formula; symmetry; case; method; result
monoclinic Hf1 N7 Ti6; C2/m; -2.4% uniaxial strain along [001]; r²SCAN; "mean density of states in a window of roughly ±0.4 eV centred on EF 0.390 states/eV per atom; energy relative to the unstrained structure 7.823 meV/atom; σ (uniaxial, tension positive) -10.19 GPa"
tetragonal Ge1 O8 Ta2 Zr1; P-4m2; -; GGA-PBE; orientationally averaged effective hole mass (harmonic average) 1.470 m₀